Computed values

Formula, Symmetry, Method, Volume [Å³/atom]
InRh4ZrMg2, P4/mmm, PET-OMat-S (machine-learned potential), 16.2